First-principles data

r²SCAN run on In12Sn6Bi in R-3m finished: Fermi-level DOS projected onto In 5s orbitals (per eV per In atom) = 0.12, Fermi-level DOS projected onto In 5p orbitals (per eV per In atom) = 0.28, Fermi-level DOS projected onto Sn 5s orbitals (per eV per Sn atom) = 0.073, Fermi-level DOS projected onto Sn 5p orbitals (per eV per Sn atom) = 0.34, Fermi-level DOS projected onto Bi 6s orbitals (per eV per Bi atom) = 0.036, Fermi-level DOS projected onto Bi 6p orbitals (per eV per Bi atom) = 0.46
r²SCAN run on monoclinic Pt₂ZrY in #11 finished: Fermi-level DOS projected onto Y 4d orbitals (per eV per Y atom) = 0.80, Fermi-level DOS projected onto Zr 4d orbitals (per eV per Zr atom) = 1.08, Fermi-level DOS projected onto Pt 5d orbitals (per eV per Pt atom) = 0.14
r²SCAN run on Ca3NiIn3Si2 in P-62m finished: Fermi-level DOS projected onto Ca 3d orbitals (per eV per Ca atom) = 0.19, Fermi-level DOS projected onto Ni 3d orbitals (per eV per Ni atom) = 0.18, Fermi-level DOS projected onto In 5s orbitals (per eV per In atom) = 0.046, Fermi-level DOS projected onto In 5p orbitals (per eV per In atom) = 0.26, Fermi-level DOS projected onto Si 3p orbitals (per eV per Si atom) = 0.29
r²SCAN run on tetragonal SnNi₂LaAs in #129 finished: Fermi-level DOS projected onto La 5d orbitals (per eV per La atom) = 0.67, Fermi-level DOS projected onto La 4f orbitals (per eV per La atom) = 0.092, Fermi-level DOS projected onto Ni 3d orbitals (per eV per Ni atom) = 0.77, Fermi-level DOS projected onto Sn 5s orbitals (per eV per Sn atom) = 0.040, Fermi-level DOS projected onto Sn 5p orbitals (per eV per Sn atom) = 0.48, Fermi-level DOS projected onto As 4s orbitals (per eV per As atom) = 0.074
r²SCAN run on orthorhombic Ga₂Zn₄Ba in #65 finished: Fermi-level DOS projected onto Ba 5d orbitals (per eV per Ba atom) = 0.50, Fermi-level DOS projected onto Zn 3d orbitals (per eV per Zn atom) = 0.008, Fermi-level DOS projected onto Ga 4s orbitals (per eV per Ga atom) = 0.045, Fermi-level DOS projected onto Ga 4p orbitals (per eV per Ga atom) = 0.42
r²SCAN run on cubic PbPd₃ in #221 finished: Fermi-level DOS projected onto Pd 4d orbitals (per eV per Pd atom) = 0.19, Fermi-level DOS projected onto Pb 6s orbitals (per eV per Pb atom) = 0.013, Fermi-level DOS projected onto Pb 6p orbitals (per eV per Pb atom) = 0.063
r2SCAN+U run on TlCr2HfO8 in P2/c finished: Fermi-level DOS projected onto Tl 6s orbitals (per eV per Tl atom) = 0.001, Fermi-level DOS projected onto Tl 6p orbitals (per eV per Tl atom) = 0.019, Fermi-level DOS projected onto Cr 3d orbitals (per eV per Cr atom) = 0.22, Fermi-level DOS projected onto Hf 5d orbitals (per eV per Hf atom) = 0.030, Fermi-level DOS projected onto O 2p orbitals (per eV per O atom) = 0.047
r²SCAN run on orthorhombic Al₂ZnSr₆ in #71 finished: Fermi-level DOS projected onto Sr 4d orbitals (per eV per Sr atom) = 0.56, Fermi-level DOS projected onto Zn 3d orbitals (per eV per Zn atom) = 0.001, Fermi-level DOS projected onto Al 3p orbitals (per eV per Al atom) = 0.75